First-principles data

DFT-r2SCAN run on MgNiIn (space group P2_1/m) finished: absorption of a small sphere in water (400 to 700 nm) = 18 μm²/μm³, absorption of a small sphere in water (700 to 1350 nm) = 6.5 μm²/μm³
DFT-r2SCAN run on La6RuZn5 (space group Immm) finished: absorption of a small sphere in water (400 to 700 nm) = 17 μm²/μm³, absorption of a small sphere in water (700 to 1350 nm) = 5.4 μm²/μm³
DFT-r2SCAN run on Ca2RhIr3Sn4 (space group P-4m2) finished: absorption of a small sphere in water (400 to 700 nm) = 24 μm²/μm³, absorption of a small sphere in water (700 to 1350 nm) = 5.1 μm²/μm³
r2SCAN+rVV10 run on In8Bi3 (space group C2/m) finished: absorption of a small sphere in water (400 to 700 nm) = 6.5 μm²/μm³, absorption of a small sphere in water (700 to 1350 nm) = 2.0 μm²/μm³
DFT-r2SCAN run on Mg2Ir (space group I4/mmm) finished: absorption of a small sphere in water (400 to 700 nm) = 21 μm²/μm³, absorption of a small sphere in water (700 to 1350 nm) = 5.5 μm²/μm³
DFT-r2SCAN run on Mg3Pd (space group Cmcm) finished: absorption of a small sphere in water (400 to 700 nm) = 16 μm²/μm³, absorption of a small sphere in water (700 to 1350 nm) = 2.7 μm²/μm³
DFT-r2SCAN run on Th3Ir2Ge4 (space group C2/m) finished: absorption of a small sphere in water (400 to 700 nm) = 12 μm²/μm³, absorption of a small sphere in water (700 to 1350 nm) = 5.5 μm²/μm³
DFT-r2SCAN run on La2GeSi3 (space group Pmm2) finished: absorption of a small sphere in water (400 to 700 nm) = 18 μm²/μm³, absorption of a small sphere in water (700 to 1350 nm) = 4.7 μm²/μm³